First-principles data

r²SCAN+rVV10 predicts that amorphous Al69Y31 oxide (remark: a learned potential made the glass) has a density of 3.843 g/cm³, a Young's modulus of 118 GPa, a mean coordination of the cations of 5.03, a mean bond length of 2.001 Å and a formation energy of -3.42 eV/atom.
r²SCAN with HSE06's shift gives silicon-boron-carbon-nitrogen glass (15 at.% Si, 30 at.% B, 35 at.% C and 20 at.% N, density 2.586 g/cm³) (remark: a learned potential made the glass; this method failed a lab check: refractive index) a refractive index at 633 nm of 2.753.
r²SCAN+rVV10 predicts that silicon-carbon-nitrogen glass (64 at.% Si, 30 at.% C and 6 at.% N, density 2.448 g/cm³) (remark: a learned potential made the glass) has a Young's modulus of 161 GPa, a mean bond length of 2.053 Å, a formation energy of 0.153 eV/atom and a pressure of -6.4 GPa.
r²SCAN with HSE06's shift predicts that arsenic-selenium-sulfur glass (20 at.% As, 50 at.% Se and 30 at.% S) (remark: a learned potential made the glass) has a refractive index at 1550 nm of 2.559.